{"formula": "cobalt platinum nitride Co3PtN", "sg": "Pm-3m", "xc": "r²SCAN", "root-mean-square Fermi velocity [10⁵ m/s]": 2.43, "excess of the majority spin's squared plasma frequency over the minority's [eV²]": -1.3}
{"formula": "Ta-Ni compound TaNi3", "sg": "Pmmn", "xc": "r²SCAN", "root-mean-square Fermi velocity [10⁵ m/s]": 3.17, "ratio of the highest to the lowest plasma frequency": 1.46}
{"formula": "cesium platinum phosphide CsPt4P2", "sg": "Cmmm", "xc": "r²SCAN", "root-mean-square Fermi velocity [10⁵ m/s]": 5.28, "ratio of the middle to the lowest plasma frequency": 4.2}
{"formula": "MgAu2Ga", "sg": "P63/mmc", "xc": "r²SCAN", "root-mean-square Fermi velocity [10⁵ m/s]": 11.69}